HSE06//r²SCAN+rVV10 gives the removal of one surface atom as GeH(g) on one-OH-one-H-per-dimer Ge(100)-(2×1) with all OH on the same side of the row (simulation cell with a 1.28 nm² cross-section parallel to the surface) (remark: not checked against measurements; an upper bound) a removal energy at the easiest site found, with any ligands taken from the surface of 5.51 eV.
rev-vdW-DF2//r²SCAN+rVV10 gives the removal of one surface atom as SiS(g) on bare buckled-dimer Si(100), p(2×2) cell, following sulfur adsorption to 6.8 × 10¹⁴ cm⁻² (simulation cell with a 1.18 nm² cross-section parallel to the surface) (remark: not checked against measurements; a rebuilt layer, which a real surface needn't reach; an upper bound) a removal energy at the easiest site found, with any ligands taken from the surface of 3.80 eV.
HSE06//r²SCAN+rVV10 gives the removal of one surface atom as SiBr4(g) on 4H-SiC(000-1), with one H on each top C atom, after replacing 12.2 H per nm² by Br (0.98 nm² cell) (remark: not checked against measurements; a rebuilt layer, which a real surface needn't reach; an upper bound; on the hexagonally stacked one of this polytype's two terraces) a removal energy at the easiest site found, with any ligands taken from the surface of -1.04 eV.
rev-vdW-DF2//r²SCAN+rVV10 gives the removal of one surface atom as Cu(g) on copper (100) surface, bare before adsorption, with 11.8 × 10¹⁴ S atoms/cm² adsorbed (simulation cell with a 1.01 nm² cross-section parallel to the surface) (remark: not checked against measurements; a rebuilt layer, which a real surface needn't reach; an upper bound) a removal energy at the easiest site found, with any ligands taken from the surface of 3.84 eV.
HSE06//r²SCAN+rVV10 predicts that the removal of one surface atom as SnBr4(g) on initially bare (110)-oriented rutile SnO2 after replacement of 4.7 × 10¹⁴ O atoms/cm² with 2 Br per atom removed (simulation cell with a 1.29 nm² cross-section parallel to the surface) (remark: not checked against measurements; an upper bound; sensitive to the slab's thickness) has a removal energy at the easiest site found, with any ligands taken from the surface of 0.26 eV.
rev-vdW-DF2//r²SCAN+rVV10 gives the removal of one surface atom as NO(g) on initially bare cubic TaN(100), after replacing 5.2 N per nm² by 2 O each (simulation cell with a 0.77 nm² cross-section parallel to the surface) (remark: not checked against measurements; a rebuilt layer, which a real surface needn't reach; an upper bound; r2SCAN+rVV10's magnetism here may be an artefact; the slab may be too thin; the starting surface has a lower form) a removal energy at the easiest site found, with any ligands taken from the surface of 8.38 eV.
RPBE//r²SCAN+rVV10 predicts that the removal of one surface atom as RuBr3(g) on initially bare Ru(10-10), after adsorbing 17.4 Br per nm² (0.92 nm² cell) (remark: not checked against measurements; a lower structure may exist; a rebuilt layer, which a real surface needn't reach; an upper bound; its electronic state is in doubt) has a removal energy at the easiest site found, with any ligands taken from the surface of 0.32 eV.
rev-vdW-DF2//r²SCAN+rVV10 predicts that the removal of one surface atom as WBr3(g) on initially bare W(110), after adsorbing 14.2 Br per nm² (0.85 nm² cell) (remark: not checked against measurements; a rebuilt layer, which a real surface needn't reach; an upper bound) has a removal energy at the easiest site found, with any ligands taken from the surface of 1.13 eV.
rev-vdW-DF2//r²SCAN+rVV10 gives the removal of one surface atom as AlF3(g) on hydroxylated α-Al2O3(1-102), with 4.1 terminal OH and 4.1 bridging OH per nm², after adsorbing 6.6 HF per nm² (simulation cell with a 1.22 nm² cross-section parallel to the surface) (remark: not checked against measurements; a rebuilt layer, which a real surface needn't reach; an upper bound; the starting surface has a lower form) a removal energy at the easiest site found, with any ligands taken from the surface of 4.71 eV.
rev-vdW-DF2//r²SCAN+rVV10 predicts that the removal of one surface atom as SiF4(g) on C54-TiSi2(001), restructured from the clean surface, after adsorbing 15.3 F per nm² (simulation cell with a 1.57 nm² cross-section parallel to the surface) (remark: not checked against measurements; a rebuilt layer, which a real surface needn't reach; an upper bound) has a removal energy at the easiest site found, with any ligands taken from the surface of 0.34 eV.
RPBE//r²SCAN+rVV10 predicts that the removal of one surface atom as CuBr(g) on Cu2O(111) (initially clean) + 7.3 HBr(ads) per nm² (simulation cell with a 1.24 nm² cross-section parallel to the surface) (remark: not checked against measurements; a rebuilt layer, which a real surface needn't reach; an upper bound) has a removal energy at the easiest site found, with any ligands taken from the surface of 0.78 eV.
rev-vdW-DF2//r²SCAN+rVV10 gives the removal of one surface atom as CH2(g) on diamond(100)-2×1 with two H per dimer (one per atom) and an adsorbed HF coverage of 3.0 nm⁻² (simulation cell with a 1.01 nm² cross-section parallel to the surface) (remark: not checked against measurements; a rebuilt layer, which a real surface needn't reach; an upper bound) a removal energy at the easiest site found, with any ligands taken from the surface of 5.98 eV.
HSE06//r²SCAN+rVV10 gives the removal of one surface atom as NH3(g) on OH/H2O-terminated GaN(0001) (3:1, one ligand on every top Ga) after HF adsorption at 1.9 nm⁻² (simulation cell with a 1.05 nm² cross-section parallel to the surface) (remark: not checked against measurements; a rebuilt layer, which a real surface needn't reach; an upper bound; the polar slab has an unscreened field; the starting surface has a lower form) a removal energy at the easiest site found, with any ligands taken from the surface of 1.00 eV.
RPBE//r²SCAN+rVV10 gives the removal of one surface atom as AgH(g) on silver (111) surface, bare before adsorption, with 3.5 × 10¹⁴ H atoms/cm² adsorbed (simulation cell with a 0.86 nm² cross-section parallel to the surface) (remark: not checked against measurements; an upper bound) a removal energy at the easiest site found, with any ligands taken from the surface of 2.04 eV.
r²SCAN+rVV10 gives the removal of one surface atom as Co(g) on cobalt (0001) surface, bare before adsorption, with 19.0 × 10¹⁴ H atoms/cm² adsorbed (simulation cell with a 0.63 nm² cross-section parallel to the surface) (remark: not checked against measurements; an upper bound) a removal energy at the easiest site found, with any ligands taken from the surface of 6.30 eV.
RPBE//r²SCAN+rVV10 predicts that the removal of one surface atom as H2S(g) on H-decorated MoS2 single layer, 5.7 H adatoms per nm² (simulation cell with a 1.40 nm² cross-section parallel to the surface) (remark: not checked against measurements; a rebuilt layer, which a real surface needn't reach; an upper bound; its electronic state is in doubt) has a removal energy at the easiest site found, with any ligands taken from the surface of -0.40 eV.